SnIn2MgO6 in P-3m1, trigonal, keeping the MgGa2SnO6 lattice; rev-vdW-DF2; onset energy of strong light absorption (abs. coeff. 10/μm): 2.685 eV; reflectivity at 589 nm: 15.98 %; index of refraction at 589 nm: 2.291; extinction coefficient k at 589 nm: 0.277; index of refraction at 193 nm: 1.961; extinction coefficient k at 193 nm: 0.659
PbMgP2 in I-42d, tetragonal, uniaxial [001] strain of +1.6%; r2SCAN; onset energy of strong light absorption (abs. coeff. 10/μm): 1.515 eV; reflectivity at 589 nm: 35.51 %; index of refraction at 589 nm: 3.138; extinction coefficient k at 589 nm: 1.530; index of refraction at 193 nm: 1.528; extinction coefficient k at 193 nm: 2.170
Sn2CaTe3 in P-3m1, trigonal; PBEsol; onset energy of strong light absorption (abs. coeff. 10/μm): 1.349 eV; reflectivity at 589 nm: 58.07 %; index of refraction at 589 nm: 5.601; extinction coefficient k at 589 nm: 3.139; index of refraction at 193 nm: 1.077; extinction coefficient k at 193 nm: 1.611
ZrLa2MgO6 in R-3, rhombohedral; r2SCAN; onset energy of strong light absorption (abs. coeff. 10/μm): 5.187 eV; reflectivity at 589 nm: 13.60 %; index of refraction at 589 nm: 2.168; extinction coefficient k at 589 nm: 0.000; index of refraction at 193 nm: 2.431; extinction coefficient k at 193 nm: 1.043
CS2 in Cmce, at 1 GPa; DD-r2SCANH; onset energy of strong light absorption (abs. coeff. 10/μm): 5.130 eV; reflectivity at 589 nm: 12.90 %; index of refraction at 589 nm: 2.121; extinction coefficient k at 589 nm: 0.000; index of refraction at 193 nm: 1.564; extinction coefficient k at 193 nm: 2.589
BiAsSb2S3Te3 in Pm, monoclinic, keeping the ScBiSb2S3Te3 lattice; rev-vdW-DF2 (remark: doubtful); onset energy of strong light absorption (abs. coeff. 10/μm): 0.962 eV
CdNa2Br4 in Cmmm, orthorhombic; Hartree-Fock; onset energy of strong light absorption (abs. coeff. 10/μm): 11.42 eV; reflectivity at 589 nm: 4.008 %; index of refraction at 589 nm: 1.501; extinction coefficient k at 589 nm: 0.000; index of refraction at 193 nm: 1.569; extinction coefficient k at 193 nm: 0.000
PtN2O2 in R-3m; DD-PBE0; onset energy of strong light absorption (abs. coeff. 10/μm): 4.069 eV; reflectivity at 589 nm: 14.10 %; index of refraction at 589 nm: 2.202; extinction coefficient k at 589 nm: 0.000; index of refraction at 193 nm: 1.997; extinction coefficient k at 193 nm: 1.719
hexagonal diamond silicon in P63/mmc, hexagonal; HSE06; onset energy of strong light absorption (abs. coeff. 10/μm): 3.166 eV; reflectivity at 589 nm: 31.75 %; index of refraction at 589 nm: 3.582; extinction coefficient k at 589 nm: 0.001; index of refraction at 193 nm: 1.354; extinction coefficient k at 193 nm: 3.083 [lab value: Si (Fd-3m): refractive index 3.42 (infrared)]
ZnPbMg2Te4 in Pm, monoclinic, uniaxial [100] strain of +0.5%; r2SCAN; onset energy of strong light absorption (abs. coeff. 10/μm): 2.246 eV; reflectivity at 589 nm: 30.89 %; index of refraction at 589 nm: 3.475; extinction coefficient k at 589 nm: 0.298; index of refraction at 193 nm: 1.516; extinction coefficient k at 193 nm: 2.162
Ge2Bi2S5 in P-3m1, trigonal; LDA; onset energy of strong light absorption (abs. coeff. 10/μm): 1.355 eV; reflectivity at 589 nm: 55.53 %; index of refraction at 589 nm: 5.967; extinction coefficient k at 589 nm: 2.266; index of refraction at 193 nm: 0.959; extinction coefficient k at 193 nm: 1.549
In2GaAlN4 in Amm2, +0.5% uniaxial strain along [100]; B3PW91; onset energy of strong light absorption (abs. coeff. 10/μm): 3.237 eV; reflectivity at 589 nm: 18.20 %; index of refraction at 589 nm: 2.488; extinction coefficient k at 589 nm: 0.005; index of refraction at 193 nm: 2.618; extinction coefficient k at 193 nm: 0.749
Sr2Ca2AsBiO in I4mm, tetragonal, (110) in-plane biaxial strain of +1.5%; PBEsol; onset energy of strong light absorption (abs. coeff. 10/μm): 1.859 eV; reflectivity at 589 nm: 36.30 %; index of refraction at 589 nm: 3.787; index of refraction at 193 nm: 1.152; extinction coefficient k at 193 nm: 1.745
Ir8Te5S7 in P1, triclinic, (001) in-plane biaxial strain of -1.2%; HSE06; onset energy of strong light absorption (abs. coeff. 10/μm): 1.396 eV; reflectivity at 589 nm: 46.86 %; index of refraction at 589 nm: 4.846; extinction coefficient k at 589 nm: 1.518; index of refraction at 193 nm: 2.058; extinction coefficient k at 193 nm: 2.194
Na2HCl in P4/mmm, tetragonal; PBEsol+D3; onset energy of strong light absorption (abs. coeff. 10/μm): 4.179 eV; reflectivity at 589 nm: 8.061 %; index of refraction at 589 nm: 1.793; extinction coefficient k at 589 nm: 0.000; index of refraction at 193 nm: 1.409; extinction coefficient k at 193 nm: 0.949
Al2Ga2ZnMgO8 in Imm2, orthorhombic, (001) in-plane biaxial strain of -0.5%; HSE06; onset energy of strong light absorption (abs. coeff. 10/μm): 6.343 eV; reflectivity at 589 nm: 7.181 %; index of refraction at 589 nm: 1.732; extinction coefficient k at 589 nm: 0.000; index of refraction at 193 nm: 1.957; extinction coefficient k at 193 nm: 0.163
Au2BaSiS3Se in P1, triclinic; HSE06; onset energy of strong light absorption (abs. coeff. 10/μm): 3.378 eV; reflectivity at 589 nm: 19.95 %; index of refraction at 589 nm: 2.614; extinction coefficient k at 589 nm: 0.000; index of refraction at 193 nm: 2.339; extinction coefficient k at 193 nm: 1.695
Pb3GeS2Se2 in Cmmm, orthorhombic; HSE12; onset energy of strong light absorption (abs. coeff. 10/μm): 1.740 eV; reflectivity at 589 nm: 48.38 %; index of refraction at 589 nm: 5.293; extinction coefficient k at 589 nm: 1.187; index of refraction at 193 nm: 0.767; extinction coefficient k at 193 nm: 1.841
B3N2P in Fmm2, orthorhombic; PBE0; onset energy of strong light absorption (abs. coeff. 10/μm): 3.984 eV; reflectivity at 589 nm: 16.73 %; index of refraction at 589 nm: 2.384; extinction coefficient k at 589 nm: 0.000; index of refraction at 193 nm: 1.783; extinction coefficient k at 193 nm: 0.791
Al3AsS3 in Cm, monoclinic; evGW0@r2SCAN; onset energy of strong light absorption (abs. coeff. 10/μm): 4.917 eV; reflectivity at 589 nm: 15.66 %; index of refraction at 589 nm: 2.310; extinction coefficient k at 589 nm: 0.000; index of refraction at 193 nm: 3.296; extinction coefficient k at 193 nm: 1.433
calcium tungsten oxide in I41/a, tetragonal, [110]–[001] shear strain: +4.5%; HSE06; onset energy of strong light absorption (abs. coeff. 10/μm): 5.988 eV; reflectivity at 589 nm: 11.29 %; index of refraction at 589 nm: 2.012; extinction coefficient k at 589 nm: 0.000; index of refraction at 193 nm: 2.942; extinction coefficient k at 193 nm: 1.028 [lab value: unstrained CaWO4 (I41/a): refractive index 1.94 (at 420 nm)]
ZnHg3S3Te in Pm, monoclinic; PBE0 (remark: doubtful: the result may have an error that comes from the set-up or the analysis); onset energy of strong light absorption (abs. coeff. 10/μm): 2.494 eV; reflectivity at 589 nm: 22.41 %; index of refraction at 589 nm: 2.745; extinction coefficient k at 589 nm: 0.355
Cs2PdCdBr6 in I4/mmm; DD-r2SCANH; onset energy of strong light absorption (abs. coeff. 10/μm): 2.498 eV; reflectivity at 589 nm: 16.67 %; index of refraction at 589 nm: 2.380; extinction coefficient k at 589 nm: 0.000; index of refraction at 193 nm: 1.554; extinction coefficient k at 193 nm: 0.214
Mg2PbCl6 in P-31m, trigonal; r2SCAN; onset energy of strong light absorption (abs. coeff. 10/μm): 4.818 eV; reflectivity at 589 nm: 10.02 %; index of refraction at 589 nm: 1.926; extinction coefficient k at 589 nm: 0.000; index of refraction at 193 nm: 1.722; extinction coefficient k at 193 nm: 1.315